Computed values

Formula	Symmetry	Functional	Remark	Formation energy [eV per atom]
trigonal Al2Pt3Ni2Nb	P3m1	DFT (LDA)	doubtful: it includes the strain energy of another functional's geometry	-0.59
tetragonal YMg5	P4/mmm	BEEF-vdW	-	-0.04